First-principles data

cubic perovskite BaMoO₃ in Pm-3m, at 2 GPa by PBEsol => lattice parameter along the a axis 3.998 angstrom, crystallographic density Dx 7.309 g/cm^3, avg. NN distance rNN 2.165 angstrom, smallest first-neighbour distance of barium 2.827 angstrom, largest Ba–ligand distance in the first coordination shell 2.827 angstrom, volumetric strain -0.986 % [measured: BaMoO3 (cubic perovskite, Pm-3m) at ambient pressure: density = 7.08 g/cm³ (theoretical density); BaMoO3 (perovskite type, Pm-3m) at ambient pressure: a = 4.04 Å]
HfSi₅C₆ in P3m1 by PBEsol => me* 0.93 m_0
ScGaN2 in R-3m, +1% biaxial strain in the (0001) plane, other dimensions held by PBE => static k value 60.8
AsNbO₄ in Cmmm by GW (G0W0 from PBE) => calculated band gap 0.72 eV